{"compound": "monoclinic La6Sb5P", "space_group": "C2/m", "method": "r²SCAN+rVV10", "E_form [eV atom⁻¹]": -1.55}
{"compound": "tetragonal LaYAs", "space_group": "I4/mmm", "method": "r²SCAN+rVV10", "E_form [eV atom⁻¹]": -1.13}
{"compound": "monoclinic Rb4As2O7", "space_group": "C2", "method": "r2SCAN", "E_form [eV atom⁻¹]": -1.81}
{"compound": "CeFe9Si4", "space_group": "I4/mcm", "method": "r2SCAN", "E_form [eV atom⁻¹]": -0.29}
{"compound": "triclinic Pd(O2)Cl2", "space_group": "P-1", "method": "r²SCAN+rVV10", "E_form [eV atom⁻¹]": -0.42}
{"compound": "orthorhombic Tm3Fe2Ge3", "space_group": "Cmcm", "method": "r2SCAN", "E_form [eV atom⁻¹]": -0.66}
{"compound": "tetragonal Ba2AuIn4Ga3", "space_group": "P-4m2", "method": "r2SCAN", "E_form [eV atom⁻¹]": -0.52}
{"compound": "monoclinic PrDyYb2S6", "space_group": "P21/m", "method": "r²SCAN+rVV10", "E_form [eV atom⁻¹]": -2.26}
{"compound": "trigonal Cs3LiCr2Br9", "space_group": "P-3m1", "method": "r²SCAN+U+rVV10", "E_form [eV atom⁻¹]": -1.53}
{"compound": "orthorhombic La3Al2Sn3", "space_group": "Cmcm", "method": "r2SCAN", "E_form [eV atom⁻¹]": -0.70}
{"compound": "rhombohedral Ca2LaPd9", "space_group": "R-3m", "method": "r2SCAN", "E_form [eV atom⁻¹]": -0.67}
{"compound": "orthorhombic Ca6PtZn5", "space_group": "Cmmm", "method": "r2SCAN", "E_form [eV atom⁻¹]": -0.34}
{"compound": "orthorhombic HoWB4", "space_group": "Pbam", "method": "r2SCAN", "E_form [eV atom⁻¹]": -0.66}
{"compound": "tetragonal Sc2Co4GaGe3", "space_group": "P-4m2", "method": "r2SCAN", "E_form [eV atom⁻¹]": -0.37}
{"compound": "PuO(CO3)", "space_group": "P63/mmc", "method": "r2SCAN", "E_form [eV atom⁻¹]": -2.43}
{"compound": "LiPaI6", "space_group": "C2", "method": "r²SCAN+rVV10", "E_form [eV atom⁻¹]": -1.13}
{"compound": "monoclinic V2RuPt", "space_group": "C2/m", "method": "r2SCAN", "E_form [eV atom⁻¹]": -0.46}
{"compound": "K3CrPu2Te6", "space_group": "C2/m", "method": "r²SCAN+rVV10", "E_form [eV atom⁻¹]": -1.20}
{"compound": "tetragonal Na2Sr2Zn", "space_group": "I4/mmm", "method": "r2SCAN", "E_form [eV atom⁻¹]": -0.08}
{"compound": "TiH2Br3", "space_group": "P63/mmc", "method": "r²SCAN+U+rVV10", "E_form [eV atom⁻¹]": -0.93}
{"compound": "triclinic C40H28O2P2", "space_group": "P-1", "method": "r²SCAN+rVV10", "E_form [eV atom⁻¹]": -0.06}
{"compound": "cubic La3Pd6Cu2", "space_group": "Im-3m", "method": "r2SCAN", "E_form [eV atom⁻¹]": -0.67}
{"compound": "triclinic C16H10AgF6N4O2Sb", "space_group": "P-1", "method": "r²SCAN+rVV10", "E_form [eV atom⁻¹]": -0.49}
{"compound": "monoclinic K2NaInCl6", "space_group": "P21/c", "method": "r²SCAN+rVV10", "E_form [eV atom⁻¹]": -1.98}